crystal; space group; case; functional; result
MnIr; P4/mmm; +3% [110] uniaxial strain; LAK; "average DOS within approximately ±0.2 eV of the Fermi level 0.712 states/eV per atom; mean Fermi speed 5.338 10⁵ m/s; spin polarisation of the electronic states near the Fermi level 25.81 %"
WC-type NbN; P-6m2; on the lattice of WN; r²SCAN; average DOS within approximately ±0.2 eV of the Fermi level 0.076 states/eV per atom
Hf2Ti3C2N3; I4/mmm; -; optB86b-vdW; average DOS within approximately ±0.2 eV of the Fermi level 0.364 states/eV per atom
NiCoSi4; P4/mmm; uniaxial ε_[100] = +1.5%, ε⊥ = 0; GGA-PBE; "average DOS within approximately ±0.2 eV of the Fermi level 0.204 states/eV per atom; energy relative to the unstrained structure 2.429 meV per atom; uniaxial stress (tension positive) 4.057 GPa"